Calculated properties

Task: estimate the transition-state theory on HSE06-D3(BJ)//r2SCAN+rVV10 with a ωB97M-V cluster correction result for the etch step (*O)SiF3 + CH2F2(g) → *OCH2F + SiF4(g) (CH2F2 breaking the last Si-O back bond; once the site has reacted with 2 HF) on α-cristobalite SiO₂(101) slab terminated by 4.9 single Si–OH groups per nm² of surface (in-plane cell area of 1.63 nm²) (remark: r2SCAN+rVV10 missed its lab check on barriers).
Answer: log10 of the reaction rate per free site in s⁻¹ from the gas phase at 1 Torr and 25 °C -37.5, log10 of the reaction rate per free site in s⁻¹ from the gas phase at 1 Torr and 250 °C -21.5, log10 of the reaction rate per free site in s⁻¹ from the gas phase at 1 Torr and 600 °C -12.7, log10 of the rate constant in s⁻¹ for reaction from the adsorbed state at 25 °C -31.7, log10 of the rate constant in s⁻¹ for reaction from the adsorbed state at 250 °C -13.8 and log10 of the rate constant in s⁻¹ for reaction from the adsorbed state at 600 °C -4.2

Task: estimate the transition-state theory on r2SCAN+rVV10 result for the reaction Si-O + NH3 → Si-NH2 + H-O of one molecule with one Si-O bond in glassy MgSiO₃ (attack on Si in one SiO4 unit, breaking a representative 1.62 Å bond to O with 1 Si and 3 Mg neighbors at 80°, 128° and 139° to that bond) (remark: not checked against measurements; a learned potential made the glass; other bonds change too; may be several orders of magnitude too high; the search is unsure in glasses with a metal; the highest of 3 saddles; includes the molecule's move from another atom, where it may react more easily; no tunnelling or back reaction).
Answer: intrinsic rate constant at 25 °C with the molecule in place at the bond (log10 of the value in s⁻¹) -13.5

Q: What does RPBE//rev-vdW-DF2 give for the reaction Ir(acac)3(g) + 5 AlH(CH3)2(g) → IrAl(s) + 4 AlH2(CH3)(g) + 3 CH2CCHCCH(g) + 6 CO(g) + 12 H2(g) (acac: acetylacetonate) (remark: this method missed its lab check, putting depositions too far uphill)?
A: The electronic reaction energy ΔE_r is 20.31 eV, the Gibbs free energy of reaction at 200 °C and 1 bar partial pressure of each gas is 4.40 eV, the Gibbs free energy of reaction at 300 °C and 1 bar partial pressure of each gas is 1.76 eV and the Gibbs free energy of reaction at 400 °C and 1 bar partial pressure of each gas is -0.88 eV.

Task: estimate the HSE06 on r2SCAN+rVV10 geometries result for an antiparallel bilayer of PtSe2 in AbC AcB stacking (under a vertical pressure of 8 GPa, sites lettered from the bottom, anions in capitals) (remark: not checked against measurements).
Answer: computed band gap E_g 0.8 eV

Q: What does RPBE//rev-vdW-DF2 give for the reaction Ta(CH3)3Cl* → Ta(CH3)3* + Cl* on Al-terminated Al3Ta(110)?
A: The E_TS − E_IS, with the adsorbed reactant as initial state is 0.42 eV.

Task: estimate the DFT (r2SCAN) result for an O atom (bonded to 1 In and 2 Ga; 2.36 Å from the defect) at interstitial H (charge -1; as a hydroxyl; nearest metals Zn at 2.4 Å, Zn at 2.4 Å, Ga at 3.1 Å, In at 3.4 Å and Ga at 3.4 Å) in a-In–Ga–Zn–O with cation ratio In:Ga:Zn = 1:1:4 (remark: not checked against measurements; a learned potential made the glass; metals trap two of the electrons, and in HSE06 such forms are almost never as stable as charge +1; without the cell's charged background, about 0.2 eV higher per unit of positive charge; with the core hole its sign may differ).
Answer: initial-state contribution to the O 1s binding energy shift from the average over O atoms in the defect-free film 0.09 eV and defect-induced initial-state shift in the O 1s binding energy of the same atom 0.20 eV

Q: What does PBEsol on r2SCAN geometries give for vacancy-mediated Ag diffusion in orthorhombic NiSi (nickel monosilicide) [Pnma] (replacing nickel, paired with a vacancy on the Ni sublattice, b shortest and c longest axis, rich limits from elemental solids or vacancy formation energy falling to zero, secondary compounds ignored) (remark: the same calculation in r2SCAN missed its lab check; an upper bound; diffusion in real samples may be far faster)?
A: The Ni-rich activation energy for diffusion via equilibrium vacancies is 4.46 eV and the Si-rich activation energy for diffusion via equilibrium vacancies is 3.28 eV.

Q: What does HSE06 on r2SCAN geometries give for (001) cleavage of monoclinic HfO₂ (hafnium(IV) oxide) [P2₁/c] (isostructural with baddeleyite, a < b < c, beta = 100 deg, cleavage plane between adjacent O layers 0.21 Å apart in the bulk) (remark: not checked against measurements)?
A: The relaxed cleavage energy (sum over both faces, 1×1 cell) is 3.29 J/m2.